At the r2SCAN level, BiGeRh₂ (space group Pmc2₁, No. 26) shows a CIELAB lightness of 78, a color coordinate a* of 0.00, a CIELAB yellow-blue coordinate b* of 4 and a C* of 4. At the r2SCAN level, the La-Rh-Cd compound La₂Rh₂Cd (space group P4/mbm, No. 127) shows a CIELAB lightness of 80, a color coordinate a* of 0.00, a CIELAB yellow-blue coordinate b* of 1 and a C* of 1. According to r2SCAN, the La-Zr-Sn compound LaZrSn (space group I4/mmm, No. 139) has a CIELAB lightness of 72, a color coordinate a* of 3, a CIELAB yellow-blue coordinate b* of 2 and a C* of 4. According to r2SCAN, the Mg-Ir-Cu compound Mg₆Ir₂Cu (space group P3̄m1, No. 164) has a CIELAB lightness of 78, a color coordinate a* of 2, a CIELAB yellow-blue coordinate b* of -1 and a C* of 2. At the r2SCAN level, the Nb-Au compound Nb₅Au₂ (space group I4/mmm, No. 139) shows a CIELAB lightness of 80, a color coordinate a* of -1, a CIELAB yellow-blue coordinate b* of 2 and a C* of 2. According to r2SCAN, Pd6ScO8 (space group Fm-3m) has a CIELAB lightness of 64, a color coordinate a* of 0.00, a CIELAB yellow-blue coordinate b* of 4 and a C* of 4. At the r2SCAN level, the Y-Ag-Zn compound Y₆AgZn₅ (space group Cmmm, No. 65) shows a CIELAB lightness of 74, a color coordinate a* of 1, a CIELAB yellow-blue coordinate b* of 1 and a C* of 2. At the r2SCAN level, δ-Al₃Ni₂ shows a CIELAB lightness of 72, a color coordinate a* of 1, a CIELAB yellow-blue coordinate b* of 6 and a C* of 6. According to r2SCAN, the tantalum niobium silicide Ta₂NbSi₆ (space group C222, No. 21) has a CIELAB lightness of 76, a color coordinate a* of -3, a CIELAB yellow-blue coordinate b* of -3 and a C* of 4. According to r2SCAN, the strontium ruthenium germanide SrRuGe₃ (space group P6₃/mmc, No. 194) has a CIELAB lightness of 77, a color coordinate a* of 2, a CIELAB yellow-blue coordinate b* of -4 and a C* of 5. According to r2SCAN, the Pd-Cu-Zn compound PdCu₂Zn₂ (space group Immm, No. 71) has a CIELAB lightness of 84, a color coordinate a* of 6, a CIELAB yellow-blue coordinate b* of 11 and a C* of 12. At the r2SCAN level, Ti2AuAl2 (space group P4/mbm) shows a CIELAB lightness of 77, a color coordinate a* of 2, a CIELAB yellow-blue coordinate b* of 0.00 and a C* of 2.